First-principles data

According to Stillinger-Weber (force field), Hg₈S₆TeSe (space group No. 6) has a K_0 of 62 GPa.
According to SevenNet-0 (machine-learned potential), lanthanum disilicate (space group No. 96) has a K_0 of 107 GPa.
According to PET-MAD-S 1.6 (machine-learned potential), Ru₄Pt₃ (space group No. 139) has a K_0 of 265 GPa.
At the PET-OMat-S (machine-learned potential) level, La2NiCuO6 (space group R-3) shows a K_0 of 144 GPa.
According to GGA-PBEsol, CrMn2Ni (space group Fm-3m) (remark: doubtful) has a K_0 of 181 GPa.
At the MACE-MPA-0 (machine-learned potential) level, Zr₂Pd₃NiAl₂ (space group No. 156) shows a K_0 of 142 GPa.
According to PET-MAD-S 1.6 (machine-learned potential), Mg3Zr2TaZn3Sn3 (space group P-1) has a K_0 of 83 GPa.
According to GGA-PBEsol, AgPb₂ClBr₄ (space group No. 12) has a K_0 of 37 GPa.
At the GGA-PBEsol level, PdAu₃In₂ (space group No. 12) shows a K_0 of 109 GPa.
According to GGA-PBEsol, Sc5MnCu4 (space group P4/mmm) has a K_0 of 95 GPa.
At the PET-OMat-S (machine-learned potential) level, V₂RhGa (space group No. 139) shows a K_0 of 179 GPa.
At the GGA-PBEsol level, Nb₂Mo₃ (space group No. 166) shows a K_0 of 240 GPa.
According to GGA-PBEsol, Sc6Zr2Ag (space group P-62m) has a K_0 of 72 GPa.
At the MACE-MPA-0+D3(BJ) (machine-learned potential) level, 3R-WSe2 (space group R3m) shows a K_0 of 64 GPa. Experiment gives WSe2 (P63/mmc) a bulk modulus of 72 GPa.
At the SevenNet-0 (machine-learned potential) level, TcPtO₄ (space group No. 14) shows a K_0 of 213 GPa.
According to PET-OMat-S (machine-learned potential), BaEuH₂Cl₂ (space group No. 74) has a K_0 of 35 GPa.
According to GGA-PBEsol, BaNi₂Ga₂ (space group No. 139) has a K_0 of 66 GPa.
According to SevenNet-0 (machine-learned potential), zinc tantalate (space group No. 136) has a K_0 of 182 GPa.
According to GGA-PBEsol, HfTiAg₂ (space group No. 35) has a K_0 of 132 GPa.
According to GGA-PBEsol, LaRh₆In₅ (space group No. 65) has a K_0 of 154 GPa.
According to r²SCAN, Al₃GaTeSeS₂ (space group No. 6) has a K_0 of 40 GPa.
At the MACE-MPA-0 (machine-learned potential) level, Sr4SnSiO8 (space group F222) shows a K_0 of 79 GPa.
At the SevenNet-0 (machine-learned potential) level, BaO4 (space group C2/c) (remark: doubtful: it relaxed to a cell whose proportions differ from the given one's by over 8%) shows a K_0 of 42 GPa.
According to GGA-PBEsol, CoCu3Al5 (space group I-4m2) has a K_0 of 110 GPa.